First-principles data

1. BaEuF5 [C2/c]: r2SCAN largest on-site spin moment (sphere-integrated) 5.90 Bohr magnetons
2. MnSb2F8 [C2/m]: r2SCAN+U+rVV10 largest on-site spin moment (sphere-integrated) 4.26 Bohr magnetons
3. Zr3(AsO4)4(O2)2 [P-1]: r2SCAN largest on-site spin moment (sphere-integrated) 0.64 Bohr magnetons
4. Y2FeIrAl4 [Amm2]: r2SCAN largest on-site spin moment (sphere-integrated) 2.29 Bohr magnetons
5. Ti3Pd5 [Cmmm]: r2SCAN largest on-site spin moment (sphere-integrated) 0.57 Bohr magnetons
6. SrFePuN3 [P21/m]: r2SCAN largest on-site spin moment (sphere-integrated) 3.46 Bohr magnetons
7. CeNiBr6 [P-31m]: r2SCAN+U+rVV10 largest on-site spin moment (sphere-integrated) 1.62 Bohr magnetons
8. KUTiO5 [C2/c]: r2SCAN+U largest on-site spin moment (sphere-integrated) 0.90 Bohr magnetons, mean spin splitting ⟨ΔE_s⟩ of the filled bands (topmost 1 eV) 0.003 eV, avg. spin splitting (CBM to CBM + 1 eV) 0.026 eV